1. 4H-SiC, vacancy-Mg pair (V_C–Mg_Si), hexagonal C site plus cubic (k) Si site, M(q = 0) = 0 μ_B, M(q = -1) = 1 μ_B: DFT-r2SCAN (remark: from an extrapolated curve; such barriers missed their lab check, and real ones can be far lower) classical capture barrier from the configuration-coordinate curves (electron capture at charge 0) 0.10 eV
2. ordered Sc0.125Al0.875N (Cm, No. 8), substitutional Ba on the Sc site (Ba_Sc), ordered alloy: DD-RSH-CAM (remark: this method missed its lab check) transition level above valence band (+2/+1) 1.29 eV, transition level below conduction band (+2/+1) 4.72 eV, transition level above valence band (+1/0) 1.88 eV, transition level below conduction band (+1/0) 4.13 eV, transition level above valence band (0/-1) 2.51 eV, transition level below conduction band (0/-1) 3.50 eV